First-principles data

RPBE gives a sheet of GeSb2SeTe3 (remark: doubtful: the k-points may have missed a band edge, or a crossing of bands) an ionization potential of 4.2 eV.